SbAs2I9 (P1), Ge on As's site
functional: the study of a defect (r2SCAN+rVV10, against HSE06's band edges, with one trapped carrier's self-interaction removed)
formation energy of the defect with the Fermi level at mid-gap, under growth conditions that favour it: -0.12 eV